SrMgGaGe2 [I-4m2] was studied in PET-MAD-S 1.6 (machine-learned potential) (remark: without LO-TO splitting), where its highest Γ-point phonon frequency equals 264 1/cm.
Cu6HfZr2As6 [P-31m] was studied in HSE06, where its average DOS within approximately ±0.4 eV of the Fermi level equals 0.119 states/eV per atom.
Within WC, Na4LiI5 [Immm] (remark: doubtful: it includes the strain energy of another functional's geometry) is found to have a heat of formation of -1.5 eV per atom.
Within PBEsol, orthorhombic BiGaO₃ [Pmc2₁] (remark: without LO-TO splitting) is found to have a highest Γ-point phonon frequency of 665 1/cm.